First-principles data

| Formula | Symmetry | Method | Density [g/cm³] | Energy above competing phases [meV/atom] | Cohesive energy [eV/atom] | States at Fermi level [per eV per atom] |
|---|---|---|---|---|---|---|
| Y2NiOs3 | P63/mmc | r²SCAN | 12.91 | 22 | 6.55 | 0.49 |